First-principles data

We ran HSE on Al₃B₃N₃Sb₂P in P31m (remark: doubtful: it includes the strain energy of another functional's geometry) and found that its formation energy referenced to the P3m1 phases of AlBNP and AlBNSb is -3.164 meV atom⁻¹.